DFT results

When the reaction MoCp2* → Mo(cyclo[CCHCHCHCH])(Cp)* + H* on Mo/N-terminated β-Mo2N(001) is calculated with r2SCAN+rVV10//rev-vdW-DF2 (remark: this method puts whole depositions too far uphill), the ΔrE for separately adsorbed species is -0.57 eV.
When the reaction Si2Cl6* → 2 SiCl3* on Ni/Si-terminated NiSi(111) precovered with 2.6 Si per nm² (lateral cell area: 1.16 nm²) is calculated with harmonic transition-state theory on rev-vdW-DF2 (remark: this method missed its lab check on clean surfaces' barriers; only an estimate, as no saddle converged; may be too fast, as any rise to the separated fragments isn't counted), the log10 k_fwd (s⁻¹) at 200 °C is 1.2, the log10 k_fwd (s⁻¹) at 300 °C is 3.4, the log10 k_fwd (s⁻¹) at 400 °C is 4.8 and the log10 of the probability of reaction per surface impingement from the gas at 300 °C is -9.3.
We ran PBE0-D3(BJ)//ωB97X-D3(BJ) on the gas-phase dissociative ionization e⁻ + Ti(OMe)3(SMe) → Ti(OMe)2(SMe)⁺ + OCH3 + 2 e⁻ (remark: not checked against measurements) and found that its thermochemical threshold at 0 K is 10.62 eV.
When interstitial O in amorphous In-Ga-Zn oxide (In:Ga:Zn = 5:1:6) (at a site where it rests at charge 0 as a peroxide ion, with O bonded to In at 2.24 Å, In at 2.31 Å, Zn at 2.42 Å, and O bonded to In at 2.20 Å, In at 2.31 Å, In at 2.35 Å) is calculated with DFT (r2SCAN) (remark: a learned potential made the glass; not checked against measurements, and a related check on crystals missed; a single hole may be bound too weakly; one site in one model), the (0/-) defect level below the bottom of the conduction band is 0.29 eV, the (-/2-) defect level below the bottom of the conduction band is 0.77 eV, the (0/-) defect level above the top of the valence band is 0.81 eV and the (-/2-) defect level above the top of the valence band is 0.33 eV.
We ran r2SCAN+rVV10//rev-vdW-DF2 on the reaction 82/3 CuAl2(s) + [Cu(iPr-amd)]2(g) → 16/3 Al4C3(s) + 88/3 CuAl(s) + 4 AlN(s) + 17 H2(g) (iPr-amd: N,N'-diisopropylacetamidinate) (remark: this method missed its lab check, putting depositions too far uphill) and found that its electronic energy change of the reaction, ΔE is -17.19 eV, its free energy change of the reaction at 200 °C, 1 bar of each gas is -28.29 eV, its free energy change of the reaction at 300 °C, 1 bar of each gas is -29.75 eV and its free energy change of the reaction at 400 °C, 1 bar of each gas is -31.24 eV.
We ran HSE06 on r2SCAN geometries on a Ga atom (neighbours O at 1.84, 1.84 and 1.86 Å; nearest metal Zn at 2.80 Å; 1.63 Å from the defect) with the most spin in its sphere at an O vacancy (charge +1; the missing O was bonded to 2 Ga and 2 Zn; nearest metals Ga at 1.6 Å, Zn at 1.9 Å, Zn at 2.4 Å, Ga at 2.4 Å and Zn at 3.5 Å) in amorphous InGaZnO4 (remark: a learned potential made the glass; this form is never the stable one in HSE06) and found that its s-projected atomic spin population (PAW sphere) is 0.063 electrons, its p-electron spin moment of the atom within its PAW sphere is 0.094 electrons and its d contribution to the atomic spin moment inside the PAW sphere is 0.014 electrons.
We ran r2SCAN+rVV10//rev-vdW-DF2 on atomic H overlayer on the Al-Ni co-terminated (110) face of NiAl (lateral cell area: 0.94 nm²) (remark: not checked against measurements) and found that its adsorbate formation energy averaged over the layer, 1.1 nm⁻², with the chemical potential set by H₂(g) is -0.45 eV, its adsorbate formation energy averaged over the layer, 4.3 nm⁻², with the chemical potential set by H₂(g) is -0.45 eV, its adsorbate formation energy averaged over the layer, 6.4 nm⁻², with the chemical potential set by H₂(g) is -0.40 eV, its adsorbate formation energy averaged over the layer, 8.5 nm⁻², with the chemical potential set by H₂(g) is -0.37 eV, its adsorbate formation energy averaged over the layer, 10.7 nm⁻², with the chemical potential set by H₂(g) is -0.32 eV and its adsorbate formation energy averaged over the layer, 12.8 nm⁻², with the chemical potential set by H₂(g) is -0.28 eV.
We ran ωB97X-D3(BJ) on gaseous Co(C2Me2)(CO)(NO)⁻ (doublet, anion of: (2-butyne)(carbonyl)(nitrosyl)cobalt) and found that its Hirshfeld charge on Co is -0.02 e, its Hirshfeld charge on the 2-butyne ligand is -0.35 e, its Hirshfeld (stockholder) charge of bound CO is -0.21 e, its Hirshfeld charge on the nitrosyl ligand is -0.42 e, its unpaired spin population on cobalt from Hirshfeld analysis is 0.96 and its Hirshfeld spin population on the 2-butyne ligand is -0.03.